DFT results

[MACE-MPA-0 (machine-learned potential)] Al2 Fe7 Ga2 (P-6m2, hexagonal): lowest optical phonon frequency at Γ (imaginary shown as negative) = -87.81 cm-1
[optB88-vdW] Mo3 S8 V1 (Imm2, orthorhombic) (remark: doubtful): N(E) within ~0.4 eV of EF = 0.255 states/eV per atom
[DFT-LDA] Rb4 S4 Sn1 (P-43m, cubic): shear modulus (VRH average) = 10.03 GPa, aggregate Young's modulus Y (VRH) = 26.69 GPa, stiffness matrix element C11 = 47.04 GPa, stiffness matrix element C12 = 15.92 GPa, stiffness matrix element C44 = 7.41 GPa
[SevenNet-0 (machine-learned potential)] Cr1 Ge1 O6 Sr2 (Fm-3m, cubic): volume per atom = 11.6 A^3/atom